DFT results

1. TaV7 (#139), +4.5% shear strain between [001] and [100]: SevenNet-l3i5 (machine-learned potential) E(ε) − E(0) 3.526 meV/atom, shear stress 1.778 GPa
2. NaCu2LaAs2 (#164): r2SCAN atomic volume 20.5 Å³ per atom
3. Ta5Fe (#65): PBEsol magnetization M 0.02 μB/atom
4. CsKInBi (R3m), at 0.5 GPa: HSE06 atomic volume 43.4 Å³ per atom
5. MgBe7S5Se3 (P3m1): r2SCAN+rVV10 harmonic mean of the directional hole effective masses 0.578 m0, median energy of optical transitions 7.533 eV
6. BaH4O2Br2 (#12): HSE06+BSE E_b^exc of the direct-exciton ground state 1.231 eV, first bright exciton energy E_X 4.875 eV, refractive index at 589 nm including excitonic effects 1.720 [observed: BaH4O2Br2 (monoclinic, C2/c): refractive index 1.7266 (anisotropic crystal)]
7. Ti4AlSiC2 (P-6m2): PET-OMat-S (machine-learned potential) atomic volume 13.5 Å³ per atom
8. tetragonal CHN, at 0.5 GPa: Hartree-Fock calculated energy band gap 15.61 eV
9. BaAu4Se3 (#63): PBEsol calculated energy band gap 0.00 eV
10. MgVSe2 (C2/m): MS-PBEl harmonic mean of the directional hole effective masses 1.363 m0, largest on-site spin moment 2.593 Bohr magnetons
11. Ba3Sr3Pb2SbGe3 (C2), +1% biaxial strain in the (010) plane: r2SCAN unit-cell parameter a 10.41 Å, lattice parameter b 12.19 Å, c lattice constant 6.839 Å, volumetric mass density 5.594 g/cm^3, average nearest-neighbor distance ⟨d_NN⟩ 3.192 Å, shortest Ge–neighbor distance in the first coordination shell 2.894 Å
12. C10H6Se2 (#2): r2SCAN+D3(BJ)-ATM calculated minimum direct energy gap 2.486 eV
13. Ag4SO5 (#87): PBEsol atomic volume 11.6 Å³ per atom
14. Sb8Te3 (#166): r2SCAN+rVV10 atomic volume 31.7 Å³ per atom
15. CuAlSnSe4 (I-4): HSE06 unit-cell parameter a 5.653 Å, c lattice constant 11.10 Å, volumetric mass density 4.918 g/cm^3, average nearest-neighbor distance ⟨d_NN⟩ 2.432 Å
16. Li3NbS2Se2 (Cmm2), +1.6% biaxial strain in the (100) plane: r2SCANh calculated energy band gap 3.42 eV
17. Ta3Nb4Fe (#123), spins alternating (001) planes: PBEsol electronic density of states near the Fermi level (within about 0.4 eV) 1.077 states/eV per atom, largest on-site spin moment 1.031 Bohr magnetons
18. anti-CdI2-type Ti2O, +4.5% shear strain between [0001] and [1-100]: TM electronic density of states near the Fermi level (within about 0.2 eV) 0.360 states/eV per atom, mean carrier speed at the Fermi energy 3.927 10⁵ m/s, E(ε) − E(0) 8.527 meV/atom, shear stress 4.915 GPa
19. Mg2AlSi2 (#71), +1.6% uniaxial strain along [010]: r2SCAN atomic volume 18.1 Å³ per atom
20. Al5As4Bi (I-4): PET-OMAD-S (machine-learned potential) formation energy from the elements -0.30 eV atom⁻¹
21. Ca4CdSn2 (#166), at 2 GPa: r2SCAN ΔV/V_0 -5.068 %
22. ordered Ga0.2In0.8As0.2Sb0.8 (#160), +0.5% uniaxial strain along [0001]: r2SCAN mean lateral strain ε_lat -0.118 %
23. La2YIn3Te6 (#12): r2SCAN incompressibility 29 GPa
24. Pd8Ag3 (C2/m): EAM (force field) atomic volume 15.2 Å³ per atom